Calculated properties

With r2SCAN+rVV10, we obtain for a top Cu atom (originally bonded to 3 Cl) carrying 1 SMe2 on (110) facet of CuCl (surface area of 1.60 nm² per cell) (remark: the whole slab distorted, so it may not be the real surface) a Bader charge of the Cu atom of 0.59 e, a total Bader charge of the ligands of 0.15 e, an outward displacement of the Cu atom of 0.59 Å, a length of the Cu atom's shortest bond to the surface of 2.29 Å and a number of the Cu atom's remaining bonds to the surface of 3.
With r2SCAN+rVV10, we obtain for Cu on Ge's site in Ge4SeS3 (space group P-1) (an ordered alloy, on the 2i site with 2 S + 1 Se neighbours at a mean 2.48 Å) a Bader charge of the Cu atom (defect charge 0) of 0.55 e, a Bader charge of the Cu atom (defect charge -1) of 0.45 e and a Bader charge of the Cu atom (defect charge -3) of 0.27 e.